When KRbTl2O2 (Cm, No. 8) (-1.6% biaxial strain in the (010) plane) is calculated with r2SCAN+D3(BJ), the E_strained − E_unstrained is 2.124 meV atom⁻¹ and the mean in-plane stress (negative in compression) is -0.906 GPa. We ran hybrid DFT (HSE06) on Cu2HgZrSe2Te2 (Fmm2, No. 42) (+1% biaxial strain in the (100) plane) and found that its calculated E_g (direct) is 1.163 eV, its E_strained − E_unstrained is 1.314 meV atom⁻¹ and its mean in-plane stress (negative in compression) is 0.758 GPa.